We ran r²SCAN on the (0001) surface of Ti9Au2C6Cl4 (P-31m) (remark: on (0001), O next to Au, H to Au and Ti) and found that its energy of H2O's fragments side by side in r2SCAN is 0.56 eV.

When the (011) face of orthorhombic AlZnCu2Pt4 (#65) is calculated with r²SCAN (remark: on (011), O next to Al and Cu, H to Pt), the energy of H2O's fragments side by side in r2SCAN is -0.91 eV.